DFT results

Calculations on Mg$_3$Pd$_4$Al$_7$ [C2/m, #12] with r²SCAN yield a C11 of 116 GPa, a C12 of 92.3 GPa, a C13 of 84.2 GPa, a C22 of 129 GPa, a C23 of 86.5 GPa and a C33 of 132 GPa.
Calculations on La2CoRuSi2 [P-4m2] with r²SCAN yield a C11 of 177 GPa, a C12 of 62.9 GPa, a C13 of 34.2 GPa, a C33 of 52.2 GPa, a C44 of 27.2 GPa and a C66 of 98.5 GPa.